Computed values

We ran Stillinger-Weber (force field) on 4H-ZnS (+1.2% (0001) biaxial strain) and found that its energy relative to the unstrained structure is 1.626 meV atom⁻¹ and its mean in-plane normal stress in the tension-positive convention is 1.091 GPa.
When fluorite-type CoSi₂ [Fm-3m] (+0.8% (001) biaxial strain) is calculated with GFN1-xTB (tight binding), the energy relative to the unstrained structure is 0.884 meV atom⁻¹ and the mean in-plane normal stress in the tension-positive convention is 1.255 GPa.
We ran PET-OMAD-S (machine-learned potential) on an ultrathin sheet of Sb2 Se2 Sn1 Te2 (uniaxial ε = +3.2% along the shortest lattice translation) and found that its energy relative to the unstrained structure is 3.149 meV atom⁻¹ and its σ2D (uniaxial, tensile positive) is 1.465 N/m.
We ran EAM (force field) on Al5 Co1 Ni4 [P4/mmm] (uniaxial strain ε = -0.5% along [100]) and found that its energy relative to the unstrained structure is 0.093 meV atom⁻¹ and its uniaxial stress σ (positive in tension) is -0.524 GPa.
When AlSc2N3 [Immm] (-0.5% uniaxial strain along [001]) is calculated with DFT-PBE, the energy relative to the unstrained structure is 0.363 meV atom⁻¹ and the uniaxial stress σ (positive in tension) is -2.026 GPa.
We ran rev-vdW-DF2 on Mg4 S1 Se3 [Pm-3m] (sheared by +2.4% between the [001] and [110] axes) and found that its energy relative to the unstrained structure is 1.682 meV atom⁻¹ and its shear component of the stress tensor is 1.139 GPa.
We ran PBE+D3 on In2Ga3As5 [C2] (-2.4% uniaxial strain along [100]) and found that its energy relative to the unstrained structure is 3.377 meV atom⁻¹ and its uniaxial stress σ (positive in tension) is -1.753 GPa.
When an ultrathin sheet of Hf1 S2 Se2 Zr1 (-0.75% in-plane biaxial strain) is calculated with DFT-PBE, the energy relative to the unstrained structure is 1.238 meV atom⁻¹ and the avg. in-plane σ2D (tension > 0) is -0.663 N/m.
We ran DFT-PBE on O7 W1 Zn4 [F-43m] (+1% (111) biaxial strain) (remark: doubtful: it includes the strain energy of another functional's geometry) and found that its energy relative to the unstrained structure is -9.318 meV atom⁻¹.
When CrSi2-type TaGe₂ (uniaxial strain ε = -1.5% along [0001]) is calculated with DFT-PBEsol (remark: doubtful), the energy relative to the unstrained structure is 4.776 meV atom⁻¹.
We ran MACE-MPA-0 (machine-learned potential) on Co2 Ni1 Pt1 [C2/m] ((001)-plane biaxial strain: +3.6%, cell clamped out of plane) and found that its energy relative to the unstrained structure is 43.65 meV atom⁻¹ and its mean in-plane normal stress in the tension-positive convention is 14.35 GPa.
We ran DFT-PBEsol on Br1 Cs2 I1 [Fm-3m] (-1.6% (001) biaxial strain) and found that its energy relative to the unstrained structure is 2.191 meV atom⁻¹ and its mean in-plane normal stress in the tension-positive convention is -0.504 GPa.